DFT results

| Formula | Symmetry | Functional | Modulus of elasticity in shear [GPa] | Modulus of elasticity [GPa] |
|---|---|---|---|---|
| Fe2CoAl | Pmmm | r2SCAN meta-GGA | 73 | 189 |
| Tc8Co | I4/mmm | r2SCAN meta-GGA | 136 | 354 |